PtGe2 (platinum digermanide) (P-1), neutral missing platinum atom, 36-atom host supercell, Ge-rich regime; optB88-vdW (remark: doubtful: it includes the strain energy of another functional's geometry); E_form: 1.39 eV
CoRhTaZn (I-4m2), neutral zinc-on-rhodium antisite defect, supercell size: 32 atoms, reference: pure elements; PBEsol; E_form: 1.77 eV
Sc3Bi2Se (C2/m), neutral Bi vacancy (site 3 of 3), 36-atom cell, from the pure elements; LDA (remark: doubtful: it includes the strain energy of another functional's geometry); E_form: 3.10 eV
LaRuGe3 (I4mm), neutral Ge vacancy (5-fold site), 25-atom cell, from the pure elements; r2SCAN+D3(BJ)+SOC (remark: doubtful: it includes the strain energy of another functional's geometry); E_form: 2.34 eV
Sc2Te3 (scandium sesquitelluride) (C2/m), neutral tellurium interstitial, 30-atom host supercell, Te-rich regime; LDA (remark: doubtful: it includes the strain energy of another functional's geometry); E_form: 1.15 eV
Sc4InGeC2 (P-6m2), neutral C vacancy, 32-atom cell, from the pure elements; r2SCAN; E_form: 1.71 eV
In3Sc10Te3 (P-62m), neutral missing scandium atom (next to 3 In, 10 Sc and 2 Te), supercell size: 32 atoms, reference: pure elements; MACE-MPA-0 (machine-learned potential); E_form: 1.88 eV
LaAlGeO5 (C2/c), neutral La vacancy, 32-atom cell, from the pure elements; N12; E_form: 12.35 eV
AgAu5Ga (P4/mmm), neutral missing gold atom (12-fold site), supercell size: 28 atoms, reference: pure elements; LDA (remark: doubtful: it includes the strain energy of another functional's geometry); E_form: 1.50 eV
Ga7AlP8 (Cm), neutral P vacancy (site 4 of 8), 32-atom cell, from the pure elements; HSE06 (remark: doubtful: it includes the strain energy of another functional's geometry); E_form: 2.76 eV
BaIr2 (P4332), neutral Ir vacancy, 24-atom cell, Ir-rich; MS-B86bl (remark: doubtful: it includes the strain energy of another functional's geometry); E_form: 3.25 eV
Al2AsGa2Sb3 (Pmm2), neutral antimony-on-arsenic antisite defect, supercell size: 32 atoms, reference: pure elements; r2SCAN+SOC (remark: doubtful: it includes the strain energy of another functional's geometry); E_form: 0.49 eV
CoCuIn2 (P4/mmm), neutral indium-on-cobalt antisite defect, supercell size: 32 atoms, reference: pure elements; PET-OMat-S (machine-learned potential) (remark: doubtful: it relaxed to a cell whose proportions differ from the given one's by over 8%); E_form: 1.59 eV
BiCuPd14 (Amm2), neutral missing palladium atom (site 3 of 7), supercell size: 32 atoms, reference: pure elements; r2SCAN+SOC; E_form: 1.00 eV
Hf3N8NbZr3 (R-3m), neutral missing zirconium atom, supercell size: 30 atoms, reference: pure elements; HSE06 (remark: doubtful: it includes the strain energy of another functional's geometry); E_form: 3.27 eV
PdS8V4 (I-4m2), neutral missing sulfur atom (4-fold site), supercell size: 26 atoms, reference: pure elements; r2SCAN; E_form: -0.37 eV
Cr2Hf2N5Zr (R-3m), neutral hafnium-on-chromium antisite defect, supercell size: 40 atoms, reference: pure elements; MACE-MPA-0 (machine-learned potential); E_form: -2.75 eV
Ba4PdZn3 (Pmm2), neutral Zn vacancy (site 1 of 3), 32-atom cell, from the pure elements; r2SCAN; E_form: 0.59 eV
HfNi6Ta (P-6m2), neutral missing nickel atom (site 1 of 2), supercell size: 24 atoms, reference: pure elements; MACE-MPA-0 (machine-learned potential); E_form: 1.73 eV
BaIn8Mg4 (C2/m), neutral indium interstitial, supercell size: 26 atoms, reference: pure elements; PBEsol (remark: doubtful); E_form: 1.36 eV
C2N3Nb2Ta3 (P3m1), neutral carbon-on-nitrogen antisite defect (next to 6 Nb), supercell size: 40 atoms, reference: pure elements; LDA (remark: doubtful: it includes the strain energy of another functional's geometry); E_form: 3.03 eV
AuBa2IO2 (R-3m), neutral iodine-on-gold antisite defect, supercell size: 24 atoms, reference: pure elements; r2SCAN+rVV10 (remark: doubtful: it includes the strain energy of another functional's geometry); E_form: -0.81 eV
CuPd12Sb3 (P4/mmm), neutral missing palladium atom (site 1 of 5), supercell size: 32 atoms, reference: pure elements; PBEsol; E_form: 1.48 eV
GeO6SiSn (P312), neutral oxygen interstitial, supercell size: 27 atoms, reference: pure elements; HSE06 (remark: doubtful: it includes the strain energy of another functional's geometry); E_form: 4.02 eV
Al4O11Y4 (Pm), neutral missing aluminum atom (5-fold site), supercell size: 38 atoms, reference: pure elements; r2SCAN; E_form: 2.61 eV
Al2Ga5InN8 (C222), neutral missing gallium atom (site 2 of 3), supercell size: 32 atoms, reference: pure elements; LDA (remark: doubtful: it includes the strain energy of another functional's geometry); E_form: 7.67 eV
AlIn4P4Sb (Imm2), neutral aluminum interstitial, supercell size: 30 atoms, reference: pure elements; SevenNet-l3i5 (machine-learned potential); E_form: 1.89 eV
CGe5Si2 (Cmm2), neutral germanium interstitial, supercell size: 32 atoms, reference: pure elements; PBEsol; E_form: 1.42 eV
Au3O6Tl (C2/m), neutral thallium interstitial, supercell size: 30 atoms, reference: pure elements; rVV10; E_form: 2.15 eV
Cu2HgSe2SiTe2 (Fmm2), neutral mercury-on-silicon antisite defect, supercell size: 32 atoms, reference: pure elements; r2SCAN; E_form: 0.94 eV
ZrIr2Zn (Fm-3m), neutral Zn-on-Ir antisite, 32-atom cell, from the pure elements; r2SCAN; E_form: 1.27 eV
InGa2AlP4 (P3m1), neutral Ga vacancy (site 1 of 2), 32-atom cell, from the pure elements; vdW-DF-C09 (remark: doubtful: it includes the strain energy of another functional's geometry); E_form: 4.08 eV